- hydroxylated m-ZrO₂(1̄11), bridging OH coverage 4.5 nm⁻², inhibitor layer of acetylacetone (enol) (bound by Hacac + OH* → C5H7O2* + H2O), 1.33 nm² cell: ωB97M-V//r2SCAN+rVV10 (remark: r2SCAN+rVV10 missed its lab check on layers' densities and losses) maximum coverage before sites run out or added molecules gain over 1.0 eV less than the first 3.0 molecules per nm²
- gas-phase dissociative ionization e⁻ + ScH(vinyl)2 → ScH(vinyl)⁺ + C2H3 + 2 e⁻: B2GP-PLYP-D3(BJ)//ωB97X-D3(BJ) (remark: not checked against measurements) thermodynamic threshold energy at 0 K 9.70 eV